Computed values

At the HSE06 on r2SCAN geometries level, an O atom (bonded to 3 In and 1 Zn; 3.76 Å from the defect) at interstitial H (charge -1; as a hydroxyl; nearest metals Zn at 2.4 Å, Zn at 2.6 Å, In at 2.8 Å, In at 2.8 Å and In at 2.9 Å) in amorphous InGaZnO4 (remark: such values missed their lab check; a learned potential made the glass; it may ionize in a larger cell; metals trap two of the electrons, and in HSE06 such forms are almost never as stable as charge +1) shows a nuclear quadrupole coupling constant C_Q of ¹⁷O of 3.98 MHz.

According to harmonic transition-state theory on r2SCAN+rVV10//rev-vdW-DF2, the reaction SiHCH2CHCH2* → SiCH2CHCH2* + H* on Ni/Si-terminated NiSi(111) (remark: the same calculation in rev-vdW-DF2 missed its lab check on barriers; the surface itself rearranges; the saddle is mainly another motion than the bond's breaking) has a log10(k$_{f}$/s⁻¹) at 200 °C of 5.9, a log10(k$_{f}$/s⁻¹) at 300 °C of 7.1 and a log10(k$_{f}$/s⁻¹) at 400 °C of 8.0.

According to HISS, a Ge vacancy near the SiO$_{2}$/strained Si$_{0.75}$Ge$_{0.25}$(001) interface (in-plane lattice parameter of Si) (0.5 Å into the Si0.75Ge0.25 from interface 1, at a site bonded to 1 Ge + 3 Si) (remark: one site in one model; one charge is only metastable; includes a wider rearrangement of the stack; a lower state of another sort isn't counted; the same calculation in HSE06 missed its lab check) has a 0/-2 CTL relative to the Si$_{0.75}$Ge$_{0.25}$ VBM of 1.90 eV and a -1/-2 CTL relative to the Si$_{0.75}$Ge$_{0.25}$ VBM of 1.91 eV.

According to r2SCAN+rVV10, the etch step *PtF4 + *F → PtF5(g) (the Pt is an adatom, and takes F from the terrace) on Pt(111) bearing 0.9 terrace F per nm² (1.07 nm² cell) (remark: not checked against measurements; its electronic state is in doubt; the open-shell product is less sure) has an energy change on desorption of the gaseous product of 4.09 eV.

According to GGA-PBEsol, Sb migration by the vacancy mechanism in 4H-SiC (space group P63mc) (path: the lowest for long-range travel, on Si's site, paired with a vacancy of Si, charge -2) (remark: a rival form or path lies close; the supercell may bias an open shell's anisotropy; not checked against measurements) has a lowest principal value of the elastic dipole difference, saddle point minus orientation-averaged ground state (positive = expansive) of -15.9 eV, a second-largest eigenvalue of the migration dipole tensor P$_{sad}$ − ⟨P$_{gs}$⟩, ground state averaged over its orientations, positive sign for dilation of -4.5 eV and a largest principal value of the saddle-point elastic dipole tensor relative to the orientationally averaged ground-state dipole tensor (positive for lattice expansion) of 10.7 eV.

At the PBE0-D3(BJ)//ωB97X-D3(BJ) level, the gas-phase ion-pair formation e⁻ + AuCl(CNMe) → Au(CNMe)⁺ + Cl⁻ + e⁻ (CNMe: methyl isocyanide) (remark: not checked against measurements) shows a thermochemical onset at 0 K of 7.61 eV.

At the r2SCAN+rVV10 level, a freestanding corundum-type Ga$_{2}$O$_{3}$ (α phase, R$\bar{3}$c) nanosheet with (10$\bar{1}$0) faces and a thickness of 7 cation layers (indexed on a 5.0 × 5.0 × 13.4 Å cell, bare) (remark: not checked against measurements) shows an average Bader charge per cation in cation layer 1 from each surface, both sides averaged of 1.87 e, an average Bader charge per cation in cation layer 2 from each surface, both sides averaged of 1.95 e, an average Bader charge per cation in cation layer 3 from each surface, both sides averaged of 1.97 e and an average Bader charge per cation in cation layer 4 from each surface, both sides averaged of 1.97 e.

According to rev-vdW-DF2, adsorbed SiCl$_{3}$CH$_{3}$ on the silicon-terminated (210) surface of HfSi (indexed with b < c < a) (remark: this method missed its lab check on binding energies) has an adsorption free energy in the harmonic approximation at 200 °C and 10 Pa of 0.52 eV, an adsorption free energy in the harmonic approximation at 300 °C and 10 Pa of 0.76 eV and an adsorption free energy in the harmonic approximation at 400 °C and 10 Pa of 1.00 eV.

At the r²SCAN level, an In atom (neighbours O at 2.16, 2.16, 2.22 and 2.34 Å; H at 1.74 Å; nearest metal In at 3.15 Å; 1.74 Å from the defect) at an O vacancy holding one H (charge +1; as H on metal; the missing O was bonded to 1 In and 2 Ga; nearest metals In at 1.9 Å, Ga at 2.4 Å, Ga at 2.7 Å, Zn at 3.2 Å and Zn at 3.3 Å) in amorphous In-Ga-Zn oxide (In:Ga:Zn = 2:1:1) (remark: such values missed their lab check, which had only other elements; a learned potential made the glass) shows a nuclear quadrupole interaction constant C_Q(¹¹⁵In) of -406 MHz and a η$_{Q}$ of 0.57.

According to LDA, polar orthorhombic (Pca21) ZrO2 with Ce on 12.5% of the cation sites, with the dopants filling adjacent cation planes in turn, normal to the polar phase's b axis (stress-free, Zr28Ce4O64 cell) (remark: not checked against measurements) has an average high-frequency dielectric constant ε$_{∞}$ of 5.80.

At the transition-state theory on HSE06-D3(BJ)//r2SCAN+rVV10 level, the reaction Hf(NMe2)4 → HfC8H24N4(H)* (in which the surface's O-H bond parts, with what it took from the surface in brackets; Hf(NMe2)4 = tetrakis(dimethylamido)hafnium) at a full inhibitor layer of trimethoxy(propyl)silane (bound by Si(nPr)(OMe)3 + H* → SiC5H13O2* + CH4O; 2.5 per nm²), less one molecule per cell, on amorphous HfO2 with 6.7 OH per nm² (1.19 nm² cell, gas at 10 Pa) (remark: not checked against measurements; one patch of a glass that a learned potential made; the product can fall back, so it assumes a further step that takes 1 s; with estimated vibrations) shows a log10 of the net turnover frequency in s⁻¹ at 150 °C, neglecting competing reactions of -12.1, a log10 of the net turnover frequency in s⁻¹ at 250 °C, neglecting competing reactions of -13.8 and a log10 of the net turnover frequency in s⁻¹ at 350 °C, neglecting competing reactions of -14.9.

At the transition-state theory on optB88-vdW//r2SCAN+rVV10 level, the reaction AlMe3 → AlMe2* + Me* (AlMe3 = trimethylaluminium) on bare TiN(100) surface (1.16 nm² cell, gas at 10 Pa) (remark: r2SCAN+rVV10 missed its lab check on sticking probabilities; with estimated vibrations) shows a log10(k/s⁻¹) from the adsorbed state at 250 °C of -0.7.